Simulation summary

At the r2SCAN+U+rVV10 level, monoclinic Al2TiCl8 [C2/c] shows a Vzz(Al) of -1.71 ×10²¹ V/m², a ηQ(Al) of 0.43, an Al quadrupolar coupling constant CQ (absolute value) of 6.08 MHz, a highest ν_NQR(Al) of 1.76 MHz, a Vzz(Ti) of 4.77 ×10²¹ V/m² and a ηQ(Ti) of 0.43.
At the r2SCAN meta-GGA level, trigonal PbBiSbO6 [P-31c] shows a CBM effective mass of 0.50 m_e.
At the r2SCAN+rVV10 level, rhombohedral Pb4SnTeS4 [R3m] shows a mean Bader charge on lead atoms of 1.01 e, a mean Bader charge on tin atoms of 0.91 e, a mean Bader charge on tellurium atoms of -0.74 e and a mean Bader charge on sulfur atoms of -1.05 e.
According to r2SCAN meta-GGA, tetragonal Ba2In3Ga4Sn [P-4m2] has a n(Ba 5p) per atom summed over filled states of 5.9, an occupied Ba 5p band centre relative to EF of -14.18 eV, a n(In 5s) per atom summed over filled states of 1.1, an occupied In 5s band centre relative to EF of -5.89 eV, a n(In 5p) per atom summed over filled states of 2.2 and an occupied In 5p band centre relative to EF of -3.24 eV.